Sr$_{2}$SnS$_{3}$ (#15) was studied in DFT (r2SCAN), where its calculated lowest direct band-gap energy E$_{dir}$ equals 2.111 eV. Within DFT (r2SCAN), Pd$_{2}$Cu$_{2}$InSn (#107) is found to have a DOS near E$_{F}$ (about ±0.2 eV) of 0.430 states/eV per atom. The (10$\bar{1}$0) face of La$_{2}$Pd$_{3}$Zn$_{6}$ (#189) (13.2 Å thin film) was studied in DFT (PBEsol) (remark: doubtful), where its DOS near E$_{F}$ (about ±0.2 eV) equals 0.493 states/eV per atom. Within DFT (PBEsol), Pt$_{3}$Sn (#194) is found to have a DOS near E$_{F}$ (about ±0.2 eV) of 0.585 states/eV per atom.